First-principles data

Crystal; Symmetry; System; Theory; Remark; Energy relative to the R3 order [meV/atom]
HfTiSnS6; R-3, No. 148; R-3 order with 100% unlike pairs; optB86b-vdW; doubtful: it includes the strain energy of another functional's geometry; 0.148
Ge2AlTaO6; R-3, No. 148; R-3 order with 100% unlike pairs; HSE06; doubtful: it includes the strain energy of another functional's geometry; 0.478
TiZrSnS6; R-3, No. 148; R-3 order with 100% unlike pairs; vdW-DF; doubtful: it includes the strain energy of another functional's geometry; 0.183
As3SeS2Cl3; P1, No. 1; P1 order with 53% unlike pairs; rVV10; -; 10.19
Cd2SiGeO6; R-3, No. 148; R-3 order with 100% unlike pairs; vdW-DF3-opt2; doubtful: it includes the strain energy of another functional's geometry; 0.675
SiGeSb2Se6; R-3, No. 148; R-3 order with 100% unlike pairs; BEEF-vdW; -; 0.125
PtNi3S6; R32; -; HSE03; doubtful: it includes the strain energy of another functional's geometry; 2.766
ScIn3S6; R32, No. 155; R32 order with 38% unlike pairs; HSE12s; doubtful: it includes the strain energy of another functional's geometry; 0.215